Simulation summary

non-crystalline InGaZnO₄ formed by cooling at 3 kelvin per picosecond, O atom (bonded to 3 Ga; 2.60 Å from the defect) at interstitial H (charge -1; as a hydroxyl; nearest metals Ga at 2.4 Å, Ga at 2.5 Å, Zn at 2.5 Å, Ga at 2.8 Å and In at 2.8 Å) | LAK on r²SCAN geometries (remark: such values missed their lab check; a learned potential made the glass; the structure isn't a minimum in HSE06; metals trap two of the electrons, and in HSE06 such forms are almost never as stable as charge +1; includes a lasting rearrangement of the glass) | C_Q (e²qQ/h) of ¹⁷O 4.14 MHz